Calculated properties

Within r²SCAN+rVV10, a gain peak (mostly the symmetric C-H stretch of CH2 bonded to C and N) in the infrared difference spectrum (after less before, reacting groups only, field normal to the surface, 20 cm-1 line width) of the step O-SiMe3* + SiH2(NEt2)2 → O-SiH2(NEt2)* + SiMe3(NEt2) (earlier: SiMe3(NMe2) binds at O-H and loses NMe2 as HNMe2) on α-cristobalite SiO$_{2}$(101) with a single-silanol density of 4.9 nm⁻² (in-plane cell area of 1.6 nm²) (remark: not checked against measurements; the product may have lower forms) is found to have an IR intensity gain per cell, expressed as a single line of equal peak height of 27 km/mol.